First-principles data

Q: What does DFT-PBEsol give for a single Mn adatom on W(211)?
A: The shortest distance to an W atom at the transition state of the lowest-barrier hop is 2.52 Å, the adatom height at the transition state of the easiest hop, relative to the clean surface's outermost atom is 1.29 Å, the Bader charge in the transition state (TS) of the easiest hop is 0.20 e and the size of the adatom's Hirshfeld spin moment at the activated state of the easiest hop is 3.73 μB.

Task: estimate the PBEsol on HSE06 geometries result for interstitial H (charge +1; 1.2 Å into the amorphous SiO2 from the interface; nearest its centre are H at 0.0 Å, O at 1.0 Å and Si at 2.3 Å) in a stack of film of SiO2 on (110) Si0.75Ge0.25 fully strained to Si (remark: atoms' shifts narrowly missed their lab check; one small model of the interface).
Answer: change in initial-state Si 2p binding energy caused by the defect at one atom 3.7 Å from its centre 0.47 eV

Q: What does r²SCAN+rVV10//rev-vdW-DF2 give for the reaction MoO2I2(g) + 4 CH3OH(g) → Mo(s) + 4 HCHO(g) + 2 H2(g) + I2(g) + 2 H2O(g) (remark: this method missed its lab check, putting depositions too far uphill)?
A: The ZPE-uncorrected reaction energy (electronic energies only) is 5.83 eV, the reaction Gibbs energy at 200 °C with all gaseous species at partial pressures of 1 bar is 2.68 eV, the reaction Gibbs energy at 300 °C with all gaseous species at partial pressures of 1 bar is 2.18 eV and the reaction Gibbs energy at 400 °C with all gaseous species at partial pressures of 1 bar is 1.68 eV.

Q: What does DFT-HSE06 give for the Ga–N complex (Ga_In–N_O) in bixbyite indium(III) oxide in Ia-3 (charge +3, spin 1, on the In site with 6 O at a mean 2.19 Å, about C1 symmetry, nucleus: In with 6 O at 2.09 to 2.44 Å, 3.3 Å from the atom with the most spin) (remark: the ground state is unsure)?
A: The e²Qq/h of ¹¹⁵In is 209 MHz, the EFG asymmetry parameter η is 0.22, the Voronoi spin population of the atom is 0.007 electrons, the N_s↑ − N_s↓ in the atom's PAW sphere is 0.001 electrons, the atomic p spin population ρ_p (PAW sphere) is 0.003 electrons and the d-orbital spin population in the atom's PAW sphere is 0.003 electrons.

Task: estimate the rev-vdW-DF2 result for an ordered monolayer of the carboxylic acid C8H8O2 (R-COOH → RCOO* + ½ H2, R = benzyl) on bare Pt(111) (5 molecules per nm², 2 per cell) (remark: this kind of calculation missed its lab check; such changes were mostly too negative).
Answer: WF shift vs. uncoated substrate -1.96 eV

Task: estimate the optB88-vdW//rev-vdW-DF2 result for the reaction MoF5(g) + 17/4 SiH4(g) → MoSi2(s) + 1/4 SiF4(g) + 2 SiF2(g) + 17/2 H2(g) (remark: this method missed its lab check, putting depositions too far uphill).
Answer: ZPE-uncorrected reaction energy (electronic energies only) -4.07 eV, reaction Gibbs energy at 200 °C with all gaseous species at partial pressures of 1 bar -7.23 eV, reaction Gibbs energy at 300 °C with all gaseous species at partial pressures of 1 bar -7.82 eV and reaction Gibbs energy at 400 °C with all gaseous species at partial pressures of 1 bar -8.43 eV

Task: estimate the r²SCAN+rVV10 result for a Ga atom (in C2H6Ga; bonded to 2 C, and to 2 O of the surface) of the adsorbed product of the step O-H* + GaMe3 → O-GaMe2* + CH4 on hydroxyl-terminated monoclinic HfO2 (-111) (terminal OH: 2.3 nm⁻², bridging OH: 2.3 nm⁻², H2O: 2.3 nm⁻²) (at a coverage of 0.76/nm²) (remark: the product may have lower forms).
Answer: interatomic distance between bonded Ga and C atoms 1.96 Å, minimum adsorbate–substrate bond length d(Ga–O) 1.92 Å, max. Ga-O bond length (adsorbate-substrate) 1.99 Å and height above the topmost non-hydrogen atom of the adsorbate-free surface 1.0 Å

Task: estimate the DFT-r2SCAN result for substitutional K on the Ta site in amorphous TaN (site average) (remark: not checked against measurements; a learned potential made the glass; some hops don't start from their lowest state; some hops differ from the host atom's; only 1 site gave a value; sites were chosen for an easy hop of the host's atom).
Answer: defect-pair binding energy with a neighbouring V_Ta (positive: attractive, negative: repulsive) 0.85 eV

Task: estimate the PBEsol on HSE06 geometries result for La on Zr's site next to a vacancy of O in ZrSiO4 in I41/amd (charge -2, spin 1/2, about Cs symmetry, nucleus: La with 7 O at 2.33 to 2.60 Å, part of the defect, 3.49 Å from the atom with the most spin).
Answer: Voronoi spin population of the atom 0.124 electrons

Q: What does r²SCAN with HSE06 band edges give for Nb substituting for Mg (Nb_Mg) in cubic Mg1 Se4 Zn3 in P-43m (alloy with an ordered atomic arrangement) (remark: less sure for a partly filled d or f shell; the host's gap may be too narrow)?
A: The (2+/1+) charge transition level above the VBM is 0.72 eV, the (2+/1+) charge transition level below the CBM is 1.91 eV, the (1+/0) charge transition level above the VBM is 2.46 eV and the (1+/0) charge transition level below the CBM is 0.17 eV.

Task: estimate the HISS result for the O–O complex (O_i–O_i) in monoclinic IGZO in P2/m (cation-ordered cell, M = 0 μB at charge +2, M = 1 μB at charge +1, metastable structure in charge state +2) (remark: a lower electronic state was found; one charge is never the lowest (negative U); the pair isn't bound at some charges; one vibration describes it poorly; such values missed their lab check).
Answer: HR factor, q = +2, starting at the q = +1 geometry 46, effective mode energy in charge state +2, one-dimensional +2/+1 configuration coordinate 38 meV and effective mode energy in charge state +1, one-dimensional +2/+1 configuration coordinate 38 meV

Task: estimate the TASK on r²SCAN+rVV10 geometries result for a zero-bias junction of w-Al0.67Sc0.33N(0001) with Ti-terminated TiN(111) on both sides (8 cation planes thick, ordered alloy with zigzag chains of the rarer cation, rock-salt TiN strained to fit the film, abrupt single-domain model, with Sc in place of all the outermost cations at its top interface, polarized away from the top interface) (remark: not checked against measurements; the electrode is strained by up to 5.6%; carriers spilled into the film in r2SCAN+rVV10, so barriers and fields reflect a pinned band edge, not the interface).
Answer: Φ_n(top interface) − Φ_n(stoichiometric top interface) -1.62 eV

Task: estimate the r²SCAN+rVV10 on rescaled rev-vdW-DF2 geometries result for Ga in place of one Co atom in the top plane of the Co/Si-terminated CoSi2(110) surface (remark: the same calculation in rev-vdW-DF2 missed its lab check on pure metals).
Answer: E_f(Ga_Co) vs. GaH3(g) − 3/2 H2(g) and FM solid Co -1.19 eV and energy change on moving the impurity to this site from an equivalent site 3.8 Å below the surface -1.85 eV

Q: What does DD-PBE0 on HSE06 geometries give for the Al–Li complex (Al_Ga–Li_Ga) in gallium nitride (charge 0, spin 1, about C1 symmetry, nucleus: Li with 4 N at 1.92 to 2.32 Å, part of the defect, 2.27 Å from the atom with the most spin)?
A: The isotropic HFCC of ⁷Li is -7.91 MHz, the dipolar HFCC A_dip of ⁷Li (A∥ = A_iso + 2A_dip) is -1.33 MHz, the e²qQ/h for ⁷Li is 0.41 MHz and the Voronoi spin population of the atom is 0.053 electrons.

Q: What does rev-vdW-DF2//r²SCAN+rVV10 give for the reaction H(surface) + 1/2 F2(g) → F(surface) + 1/2 H2(g) on diamond(100)-(2×1), with one H on each dimer atom, after replacing 15.8 H per nm² by F (periodic surface cell, 1.01 nm² in area) (remark: r2SCAN+rVV10 missed its lab check on metals)?
A: The mean reaction energy between zero coverage and this coverage is -1.70 eV.

Task: estimate the DFT-r2SCAN result for an O atom (bonded to 4 In; 2.88 Å from the defect) at interstitial H (charge +1; as a hydroxyl; nearest metals Ga at 2.6 Å, In at 2.7 Å, In at 2.8 Å, In at 2.9 Å and Zn at 3.3 Å) in a-In–Ga–Zn–O with cation ratio In:Ga:Zn = 5:1:6 (remark: such values missed their lab check; a learned potential made the glass).
Answer: ¹⁷O quadrupole coupling C_Q (eQV_zz/h) 2.19 MHz and EFG asymmetry parameter η 0.79

Task: estimate the DFT-r2SCAN result for an O atom (bonded to 3 Ga; 3.19 Å from the defect) at an O vacancy holding one H (charge -1; as H on metal; the missing O was bonded to 3 Ga; nearest metals Ga at 1.6 Å, Ga at 1.7 Å, Ga at 2.2 Å, Zn at 3.3 Å and Ga at 3.5 Å) in amorphous Ga-Zn oxide (Ga:Zn = 2:1) (remark: such values missed their lab check; a learned potential made the glass; metals trap two of the electrons).
Answer: ¹⁷O quadrupole coupling C_Q (eQV_zz/h) 5.51 MHz and EFG asymmetry parameter η 0.42

Task: estimate the DFT-r2SCAN result for a freestanding 1.19-nm-thick (10-10)-oriented thin film of hexagonal rhenium in P63/mmc (10-atomic-layer slab, Re-terminated on both sides with an unrelaxed first interlayer spacing of 0.80 Å) (remark: this method missed its lab check on elements' work functions).
Answer: work function Φ 4.71 eV

Q: What does LC-ωPBE-D3(BJ)/SMD//B3LYP-D4 give for Si(SiH3)2(OH)-H + HF + H3O⁺ (aq), Si-H bond cleavage (Si cluster) (3 more waters included explicitly, 1 mol dm⁻³ etchant with its components already associated, proceeds associatively, not by the lowest path found) (remark: this method missed its lab check)?
A: The Gibbs free energy barrier at 25 °C (largest rise from the reactants or any preceding minimum) is 80.0 kJ/mol.

Q: What does r²SCAN+rVV10 give for SiO2(0001) (α-quartz, initially bare, Si-O-Si terminated) after O → 2 Cl substitution at 4.9 sites/nm² (periodic surface cell, 1.44 nm² in area) (remark: a rebuilt layer, which a real surface needn't reach)?
A: The valence-band maximum (VBM) of the upper half-slab on the absolute vacuum scale is -8.35 eV and the LUMO level of the upper half of the slab relative to vacuum is -1.58 eV.

Task: estimate the r²SCAN-D4/SMD//B3LYP-D4 result for Hf–O bond cleavage of the Hf(OH)3–OAl(OH)2(H2O) cluster (a doped/mixed HfO2 model) by H2O2 in water, O–O bond retained (3 added explicit waters, c(etchant) = 1 mol/L, via initial addition of the new group to the metal) (remark: this method missed its lab check; includes the metal's uptake of water; the metal may hold too few waters; forms with a further bridge, which can be much lower, were left out).
Answer: relative free energy of the product complex (PC) at 25 °C, with the sum of the isolated reactants set to zero -90.4 kJ/mol

Q: What does DFT-r2SCAN give for vacancy-assisted Ni migration in cubic hafnium carbide in Fm-3m (substituting for Hf, as a complex with a vacant Hf site) (remark: not checked against measurements; a lower path may be missing; activation energies built on it missed their lab check)?
A: The activation energy for migration in three dimensions is 4.51 eV and the highest transition-state energy among the impurity hops, referenced to the ground-state impurity–vacancy complex is 3.09 eV.

Task: estimate the r²SCAN on HSE06 geometries result for S substituting for O (S_O) in HZO in Pc (polar orthorhombic phase, Hf and Zr in alternate (001) planes, charge -1, spin 1/2, on the O site with 1 Hf and 2 Zr at a mean 2.11 Å, about C1 symmetry, nucleus: Zr with 7 O at 2.09 to 2.22 Å, 3.19 Å from the atom with the most spin).
Answer: Voronoi spin population of the atom 0.179 electrons

Task: estimate the RPBE on rescaled r²SCAN geometries result for the V_Si–I complex in orthorhombic titanium monosilicide in Pnma (I with 7 Ti and 3 Si neighbors) (remark: not checked against measurements; the lowest interstitial has a host atom off its site, which may take a high barrier to reach; in the undisturbed crystal it would dissolve less, bind to vacancies much more strongly and perhaps move faster; the small cell strains the interstitial, raising its energy).
Answer: vacancy trapping energy of interstitial iodine neglecting zero-point energy (positive when trapping is favorable) 6.02 eV and trapping energy of interstitial iodine at the vacancy (positive if trapping is favourable, including r2SCAN zero-point energy) 6.02 eV